Computed values

r2SCAN meta-GGA gives the Σ77 (8-23)[11-2] symmetric tilt grain boundary in bcc W a min. W-W interatomic distance, d_min of 2.48 Å. rev-vdW-DF2 gives SiCl on Si-terminated hexagonal MoSi2(10-11) (remark: this method missed its lab check) a formation energy (gas-phase references: SiH4, HCl, H2) of -1.74 eV. r2SCAN+rVV10 gives Mg_Al at the 180° (21-30) domain wall in wurtzite AlN (IDB*, 1 kink/2½ cells, kinks shift with the DW step, ε_biaxial = +2% ⊥ polar axis, q = -1, 1 defect/82 Å² of DW) (remark: not checked against measurements; uncorrected for its images' field, which can attract the wall) an Eb (wall step through the defect, easier direction) of 0.710 eV, an activation energy of the single wall step that crosses the defect, taken in the harder direction of 0.716 eV, an Ea for domain-wall motion past the defect (overall, easy direction) of 0.935 eV and an overall DW propagation barrier across the defect site (harder direction) of 1.006 eV. HSE06 hybrid DFT predicts that alpha-Ca (remark: not checked against measurements) has an AFS (sum of spin-up and spin-down) of 23.7 Å⁻², an average Fermi velocity of 7.00 ×10⁵ m/s and a g(EF), electronic density of states per atom at the Fermi level of 1.00 states/(eV atom). rev-vdW-DF2//r2SCAN+rVV10 gives Mo(CO)6 adsorbed on a full inhibitor layer of isopropanol (bound by iPrOH + OH* → C3H7O* + H2O; 3.6 per nm²), less one molecule per cell, on amorphous Al2O3 with 7.2 OH per nm² (1.11 nm² cell) (remark: not checked against measurements; one patch of a glass that a learned potential made; the slab has a lower form) a non-dissociative adsorption energy (negative if bound) of -0.49 eV. r2SCAN+rVV10 gives the etch step *ZrF4 + HCl(g) → *ZrF4-Cl + H (on 1 O) (HCl splitting its H-Cl bond) on fluorinated monoclinic ZrO2(-111), with 18.0 F per nm² (at a site with one Zr that starts bonded to O at 1.97, O at 1.99, O at 2.24, F at 2.02, F at 2.07, F at 2.16 and F at 2.36 Å, 1.33 nm² cell) (remark: the saddle may be that of another motion; the surface is metastable, as it has a lower form; charges from the smooth valence density) a Bader effective charge of the reacting Zr atom at the reaction's saddle point of 2.71 e, a Bader effective charge of the reacting O atom at the reaction's saddle point of -1.38 e, a Bader effective charge of the reacting Cl atom at the reaction's saddle point of -0.58 e and a Bader effective charge of the reacting H atom at the reaction's saddle point of 0.72 e. r2SCAN+rVV10+SOC predicts that the Ti adatom defect in free-standing monolayer SnO (remark: the electrons may not be bound; the same atoms are lower as another defect; one charge is never the lowest in HSE06 (negative U); an unsure charge correction; such values missed their lab check) has a (−/2−) thermodynamic transition level above the valence band edge of 3.86 eV, a (−/2−) thermodynamic transition level below the conduction band edge of -0.45 eV and an absolute (-1/-2) transition level (vacuum level = 0) of -2.00 eV. detailed balance with unit sticking on optB88-vdW//rev-vdW-DF2 predicts that CO adsorbed on Ir(211) (remark: the same calculation in rev-vdW-DF2 missed its lab check on binding energies) has a log10 k_des(200 °C) in s⁻¹ of -9.1, a log10 k_des(300 °C) in s⁻¹ of -4.8 and a log10 k_des(400 °C) in s⁻¹ of -1.9. ωB97X-D3(BJ) predicts that gaseous GeMe2F2⁺ (doublet, cation of: difluorodimethylgermane) has a shortest center-to-ligand Ge-C distance of 1.921 Å, a longest centre–ligand distance r_max(Ge–C) of 2.242 Å, a centre-to-ligand Ge–F distance of 1.692 Å, an angle between two Ge–C bonds of 107 °, a min ∠C-Ge-F of 97 ° and a maximum C–Ge–F valence angle of 120 °. rev-vdW-DF2//r2SCAN+rVV10 gives the reaction O-[C3H9Si]* + Hf(NMe2)4 → O-Hf(NMe2)3* + [C3H9Si]NMe2 (Hf(NMe2)4 = tetrakis(dimethylamido)hafnium) at a full inhibitor layer of methoxytrimethylsilane (bound by SiMe3(OMe) + H* → SiC3H9* + CH4O; 2.5 per nm²), less one molecule per cell, on amorphous HfO2 with 6.7 OH per 100 Å² of surface (in-plane cell area 1.19 nm²) (remark: not checked against measurements; one patch of a glass that a learned potential made) a TS energy relative to separated reactants of 0.56 eV, a reaction barrier from the adsorbed state of 1.39 eV, an E(adsorbed products) − E(separated reactants) of -0.64 eV and an E(separated products) − E(separated reactants) of -0.56 eV. HSE06 hybrid DFT gives Al-site Zn (ZnAl) in cubic AlP a nearest-neighbour Zn–P distance, charge state 0 of 2.36 Å, an off-centre displacement of the Zn atom at charge 0 of 0.05 Å, a nearest-neighbour Zn–P distance, charge state -1 of 2.38 Å and an off-centre displacement of the Zn atom at charge -1 of 0.01 Å. DFT-LDA predicts that Pca2₁ Hf0.5Zr0.5O2 with 6.25% La on cation sites, compensated by vacancies on 1.56% of O sites ((111) film, equibiaxial strain 0%, one SQS realization, cell contents Hf15Zr15La2O63) (remark: not checked against measurements) has a lattice constant a of 5.220 Å, a b-axis lattice parameter of 5.024 Å and a c of 5.065 Å. r2SCAN+rVV10 predicts that monoclinic (P21/c) Hf0.5Zr0.5O2 with uncompensated vacancies on 3.12% of the O sites (stress-free, one quasi-random Hf16Zr16O62 cell) has an effective coordination number of Hf of 6.8, a d_mean(Hf), bond length of 2.128 Å, an effective coordination number of Zr of 6.3, a d_mean(Zr), bond length of 2.138 Å, an effective coordination number of O of 3.4 and a d_mean(O), bond length of 2.133 Å. r2SCAN+SOC predicts that ZrRhGe (Pnma) (relaxed using the r2SCAN functional, b the shortest axis and c the longest) has an average Fermi velocity of 3.17 ×10⁵ m/s. r2SCAN+rVV10 gives RuO4 adsorbed on a full inhibitor layer of 1,3-dimethylimidazol-2-ylidene (bound by IMe → C5H7N2* + ½ H2; 3.4 per nm²), less one molecule per cell, on clean Cu(111) (in-plane cell area 1.48 nm²) (remark: not checked against measurements; the inhibitors move aside, over an unknown barrier) a non-dissociative adsorption energy (negative if bound) of -4.15 eV. ωB97M-V//ωB97X-D3(BJ) gives I⁺ elimination from MoI3⁺ in vacuum to yield MoI2 (remark: not checked against measurements; includes a large, rough spin-orbit shift) a ΔE of dissociation at 0 K of 4.23 eV.